Calculated properties

An ordered monolayer of the thiol C11H25NS (R-SH → RS* + ½ H2, R = 11-aminoundecyl) on bare W(110) substrate was studied in rev-vdW-DF2 (remark: this kind of calculation missed its lab check), where its grafting density giving the lowest per-molecule energy (of 3.54, 4.04 and 4.72) equals 3.54 molecules/nm². Within DD-PBE0 on HSE06 geometries, the sulfur–tungsten complex (S_O–W_Hf) in monoclinic HfO2 in #14 (charge -1, spin 3/2, on the O site with 3 Hf at a mean 2.08 Å, about C1 symmetry, nucleus: Hf with 6 O at 2.09 to 2.21 Å and 1 S at 2.40 Å, 4.39 Å from the atom with the most spin) (remark: hardly checked against measurements for such a metal; the isotropic part lacks core polarization) is found to have a ¹⁷⁷Hf isotropic hyperfine parameter a_iso of 8.88 MHz and a dipolar ¹⁷⁷Hf hyperfine coupling constant T (A∥ = a_iso + 2T) of 0.55 MHz. Within r²SCAN, a substitutional rhenium impurity at the zinc site (Re_Zn) in zincblende ZnS is found to have a Bader charge on Re for defect charge state q = +3 of 1.40 e, a Bader charge on Re for defect charge state q = +2 of 1.26 e, a Bader charge on Re for defect charge state q = +1 of 1.09 e and a Bader charge on Re for defect charge state q = 0 of 0.89 e. A substitutional strontium impurity at the zirconium site (Sr_Zr) in m-ZrO2 (overall spin moment 0 μB when the defect charge is 0, 1 μB when it is -1, metastable arrangement when it is -1) was studied in HISS (remark: one charge is never the lowest (negative U); the carrier changes its orbital on the way; one vibration describes it poorly; from an extrapolated curve; such barriers missed their lab check, and real ones can be far lower), where its classical electron capture barrier at charge 0 from the configuration coordinate diagram equals 0.09 eV and its E_b (Marcus), electron capture, q = 0 equals 0.00 eV.